Simulation summary

According to RPBE, O at the Σ11 (113)[1-10] STGB in fcc Al (1.08 solute atoms per nm²) (remark: the same calculation in r2SCAN missed its lab check) has an E$_{seg}$ at the most stable site (reference: most stable site in bulk Al, negative = bound) of -0.09 eV.